DFT results

- GeSn$_{3}$ [Fm$\bar{3}$m, cubic]: HSE06 calculated band-gap energy 0.00 eV